DFT results

Q: What does r2SCAN+rVV10 give for F3InMg in Pm-3m?
A: The net spin moment is 0.0 μB per atom.

Task: estimate the DFT (r2SCAN) result for C3Hf2NTi2 in R3m.
Answer: net spin moment 0.0 μB per atom

Task: estimate the DFT-PBEsol result for Ca2HfO6Pb in P21/m.
Answer: net spin moment 0.0 μB per atom

Task: estimate the DFT (r2SCAN) result for MnOSc3 in Pm-3m.
Answer: net spin moment 0.8 μB per atom

Task: estimate the DFT-PBEsol result for Bi3Ca4Sb in P3m1.
Answer: net spin moment 0.0 μB per atom

Task: estimate the DFT (r2SCAN) result for Cu2OTi2Y2 in I4/mmm.
Answer: net spin moment 0.0 μB per atom

Task: estimate the DFT (r2SCAN) result for CuFSSr in P4/nmm.
Answer: net spin moment 0.0 μB per atom

Task: estimate the DFT (r2SCAN) result for TiTaRe2 in Fm-3m.
Answer: net spin moment 0.0 μB per atom

Q: What does DFT (r2SCAN) give for BiInO12Ta2Y2 in P2/c?
A: The net spin moment is 0.0 μB per atom.

Task: estimate the DFT (r2SCAN) result for NaCuS in P63/mmc.
Answer: net spin moment 0.0 μB per atom

Task: estimate the DFT (r2SCAN) result for BMoW in Fmmm.
Answer: net spin moment 0.0 μB per atom

Task: estimate the vdW-DF-cx result for Mg2N2Ta in P-3m1.
Answer: net spin moment 0.0 μB per atom

Q: What does DFT (r2SCAN) give for IrOs2ScTiZr in P4mm?
A: The net spin moment is 0.0 μB per atom.

Q: What does DFT (r2SCAN) give for Ta3C2 in Fddd?
A: The net spin moment is 0.0 μB per atom.

Task: estimate the DFT (r2SCAN) result for Ge2O7Si2 in C2.
Answer: net spin moment 0.0 μB per atom

Task: estimate the DFT (r2SCAN) result for Al4Hf5 in P63/mcm.
Answer: net spin moment 0.0 μB per atom